First-principles data

- a-In–Ga–Zn–O with cation ratio In:Ga:Zn = 3:2:1, O atom (bonded to 3 In and 1 Ga; 2.96 Å from the defect) at an O vacancy (charge +2; the missing O was bonded to 3 In and 1 Ga; nearest metals In at 2.1 Å, In at 2.5 Å, In at 2.5 Å, Ga at 2.8 Å and Ga at 3.7 Å): LAK on r2SCAN geometries (remark: such values missed their lab check; a learned potential made the glass) electric quadrupole coupling constant C_Q of the O-17 nucleus 2.44 MHz
- pseudomorphic Ru on bare TiN(100), 3 monolayers: r2SCAN+rVV10 surface work function 4.37 eV, d_min between first-ML atoms and substrate N 2.00 Å, Bader charge per atom in the first layer -0.17 e, abs(ms) per atom in the topmost layer, Hirshfeld partitioning 1.27 μB, d-band center (εd) of the topmost layer relative to EF -1.37 eV